DFT results

formula; space group; method; reflectivity at 450 nm [%]; reflectivity at 550 nm [%]; reflectivity at 633 nm [%]; reflectivity at 650 nm [%]
LaIrPtGa2; P4/nmm; r2SCAN; 51; 52; 54; 53
Sc2Ir5P2; P4/mmm; r2SCAN; 53; 57; 58; 58
β-IrSn4; -; r2SCAN; 59; 58; 58; 58
ScPtSi2 (scandium platinum silicide); Pnma; r2SCAN; 42; 48; 47; 46
intermetallic Sc2FeAu; P4/mmm; r2SCAN; 41; 46; 51; 51
Ca2Au3ZnGe4; P-4m2; r2SCAN; 48; 45; 47; 47
Sb3Te; Pmm2; r2SCAN+rVV10; 85; 84; 84; 85
Rb4AuO (rubidium gold oxide); Cmcm; r2SCAN+rVV10; 5; 4; 6; 8
CsCl-type GdAu; -; r2SCAN; 32; 55; 53; 55
La2Ni3ZnP4 (lanthanum nickel zinc phosphide); P-4m2; r2SCAN; 46; 46; 47; 47
intermetallic LaHfZrIr2; I-4m2; r2SCAN; 43; 50; 54; 54
intermetallic TiNiCu; I4mm; r2SCAN; 58; 51; 49; 48
La2Pd3Ge (lanthanum palladium germanide); Fmmm; r2SCAN; 47; 44; 50; 51
intermetallic LaAg2Sn; P6_3/mmc; r2SCAN; 49; 50; 49; 49
intermetallic Ti9ZnIn2; P4/mmm; r2SCAN; 49; 55; 60; 61
intermetallic YPd4CuSn2; R-3m; r2SCAN; 42; 43; 56; 59